Simulation summary

| compound | space group | case | functional | remark | result |
|---|---|---|---|---|---|
| Σ37 (610)[001] symmetric tilt grain boundary in bcc W | - | - | r2SCAN | - | shortest W-W distance 2.56 Å |
| free-standing ZrO2 slab (parent phase: antipolar orthorhombic Pbca, orientation: (211), cation layers: 5) | - | indexed on a 10.1 × 5.3 × 5.1 Å cell, at +1.5% biaxial strain, bare | PBEsol on r2SCAN+rVV10 geometries | not checked against measurements | surface energy (mean of both faces, relative to the equally strained crystal) 1.25 J/m²; energy relative to the bulk monoclinic (P21/c) phase without strain 430.7 meV per cation; energy of the equally strained crystal that it was cut from relative to the bulk monoclinic (P21/c) phase without strain 63.7 meV per cation; magnitude of the difference between its faces' vacuum levels 0.00 eV |
| conversion of HF and GeHF(GeH3)2 to GeHF2(GeH3) and GeH4 in an aqueous medium | - | undissociated molecules at 1 mol/L in pure water, no explicit solvent | r2SCAN-D4/SMD//B3LYP-D4 | checked against only a few measurements; the continuum hydrates HF too weakly | Gibbs energy of reaction at 25 °C -42.4 kJ/mol |
| water attack on a Si(OH)3-CH2SiH3 cluster representing SiC or SiCO with Si–C bond rupture in aqueous medium | - | 3 further explicit waters, in pure water, associative path | LC-ωPBE-D3(BJ)/SMD//B3LYP-D4 | this method missed its lab check; the change with temperature is unreliable | log10 of the Eyring rate per bond in s⁻¹ (80 °C, in pure water) -17.2; log10 of the Eyring rate per bond in s⁻¹ (160 °C, in pure water) -13.4 |
| H_i at the a-SiO2/a-InGaZnO4 interface (model no. 2) | - | 4.0 Å into the amorphous SiO2 from interface 2, bonded to 1 O at charge +1, bonded to 1 Si at charge -1 | r2SCAN | one site in one model; one charge is only metastable; its depth differs with its charge; the same calculation in HSE06 missed its lab check | transition level above valence band of amorphous InGaZnO4 (+1/0) 4.64 eV; transition level above valence band of amorphous InGaZnO4 (+1/-1) 3.16 eV |
| F–I pair (neutral atoms, isolated) | - | lowest electronic state found, spin-unrestricted | scalar-relativistic r2SCAN | - | expectation value of S² (1.8 Å apart) 0.00 |
| peroxo defect of charge +2 arising from hole self-trapping in noncrystalline Ga-Zn oxide (Ga:Zn molar ratio 2:1) | - | on atoms within a few Å of an O site at the top of the valence band, originally bonded to Zn at 1.81 Å, Zn at 1.84 Å, Zn at 1.91 Å, Fermi level at the conduction band minimum, against the perfect film | r2SCAN | a learned potential made the glass; not checked against measurements, and a related check on crystals missed; one site in one model; the holes would rather be in the valence band | formation energy (charge +2) 3.98 eV |
| atomic Si(ads) on the Si-terminated (101) plane of MnP-type NiSi | - | top atoms shifted to the lowest form found in the cut's own cell | RPBE + transition-state theory with r2SCAN vibrations | the same calculation in r2SCAN missed its lab check on pure metals' adatoms; the barrier is too low for transition-state theory; this form of the face wouldn't be stable in equilibrium | log10 of the defect's own diffusion coefficient in cm²/s at 300 °C (along [010]) -3.4 |
| Cu ad-cluster of 5 atoms on Cu(111) | - | lowest form found, unreacted with the surface | PBEsol | the same calculation in r2SCAN+rVV10 missed its lab check | binding energy per atom against isolated adatoms (positive if bound) 0.39 eV; energy to detach one atom as an isolated adatom 0.65 eV; energy per atom relative to the bulk metal 0.57 eV; binding energy per atom against free atoms (positive if bound) 3.51 eV; energy to split into adsorbed clusters of 3 and 2 atoms 0.99 eV |
| one Ru ad-atom on Ru(0001) covered by 1.0 ML of pseudomorphic Au | - | - | r2SCAN+rVV10 | this method missed its lab check on metal adatoms; the added element's arrangement is assumed | adsorption energy from the free atom (negative if bound) -2.820 eV |
| titanium mononitride (TiN) | Fm-3m | dissolved Mo, rich limits set by the pure elements or spontaneous vacancies, ignoring other compounds | r2SCAN | this method missed its lab check | equilibrium activation energy of diffusion by Ti vacancies, from its most stable site (Ti-rich) 6.31 eV; equilibrium activation energy of diffusion by Ti vacancies, from its most stable site (N-rich) 4.09 eV |
| H_i near the o-Hf0.5Zr0.5O2(100)/a-SiO2 interface | - | 1.4 Å into the amorphous SiO2 from interface 2, bonded to 1 O at charge +1, bonded to 1 Hf + 1 Zr at charge -1, Fermi level at the VBM of orthorhombic Hf0.5Zr0.5O2, against H2 molecules | HISS | one site in one model; not checked against measurements | formation energy (charge +1) -4.68 eV |